Calculated properties

Formula; Space group; System; Functional; Remark; Result
Lu2Te3 (001) surface; Fddd; d_slab = 6.3 Å; PBEsol; -; ionization potential (IP) 4.73 eV
Ba3SrNb2O9; P-3m1; Mg_Nb center, 1/4 substitution; HSE06; doubtful: two programs disagree under PBEsol; energy of substitution 8.73 eV